Simulation summary

* Y2CoAl (P4/mmm): r²SCAN E_f -0.31 eV per atom
* YbMnGe (Pnma): r²SCAN rigidity modulus 47.7 GPa, Young's modulus E 115 GPa, ν 0.21, calculated density 8.31 g/cm³, inverse volume compressibility 65.8 GPa, universal anisotropy index A^U 0.43
* Ru4RhGa5 (P4/mmm): r²SCAN volume-normalized absorption cross section of a small nanosphere in water (400–700 nm) 18 μm²/μm³, volume-normalized absorption cross section of a small nanosphere in water (700–1350 nm) 9.6 μm²/μm³
* Hf3Pt12Ga (P4/mmm): r²SCAN CIE L* 81, colour parameter a* 4, b* -1, CIE 1976 a,b chroma 4
* CaSc2Cu4Si4 (Immm): r²SCAN real part of the dielectric function at 633 nm 9.3, ε_2 at 633 nm 18
* Ba3Fe2MoO9 (P-3m1): r2SCAN+U electron band mass 2.10 m0
* Ti2MoGe2 (P4/mbm): r²SCAN imaginary part of the dielectric constant due to interband transitions at 3 eV 18, imaginary part of the dielectric constant due to interband transitions at 5 eV 9.6
* InTe3 (Cmcm): r2SCAN+rVV10 unscreened plasma frequency 5.81 eV, Fermi velocity v_F (rms) 11.1 ×10⁵ m/s, resistivity–mean free path product (ρλ) 18.6 ×10⁻¹⁶ Ω m², ħω_p,min 1.82 eV, maximum plasma frequency 7.18 eV, ρλ along the most favorable axis 13.1 ×10⁻¹⁶ Ω m²
* LiInTeS4 (Imma): r2SCAN shifted to the HSE06 gap long-wavelength refractive index 3.03, ε_inf 9.17, refractive index at 589 nm 3.67, Δn(λ → ∞) 0.184, birefringence (λ = 589 nm) 0.405, energy at which direct absorption first reaches 1 per micrometre 1.84 eV
* Cu4ZnS4 (I-42m): r²SCAN bare Drude plasma energy 4.07 eV, first (lowest) plasmon energy 1.79 eV, photon-energy span of the clear window above the plasmon 0.58 eV, solar energy absorption of an opaque layer 52 %, daylight transmission at 10 nm thickness 91 %, spectral width of the hyperbolic regime 0.00 eV
* C24H20BrNO3 (P1): r2SCAN+rVV10 E_f -0.11 eV per atom
* Fr3AlF6 (Fm-3m): r²SCAN ⟨q_Bader⟩(Fr) 0.93 e, ⟨q_Bader⟩(Al) 2.63 e, ⟨q_Bader⟩(F) -0.91 e